r²SCAN gives Hf3Zr3CoAs2 [P-62m] a Re(ε) at 633 nm of -0.22 and an imaginary part of the relative permittivity at 633 nm of 21.

r²SCAN gives Y5PtS4 [I4/mmm] a Re(ε) at 633 nm of -4.3 and an imaginary part of the relative permittivity at 633 nm of 4.5.

r²SCAN predicts that Ag4Ga4Zn3 [Pmmm, orthorhombic] has a Re(ε) at 633 nm of -23 and an imaginary part of the relative permittivity at 633 nm of 18.

r²SCAN gives LaRhSi2Tc [I-4m2, tetragonal] a Re(ε) at 633 nm of 8.0 and an imaginary part of the relative permittivity at 633 nm of 22.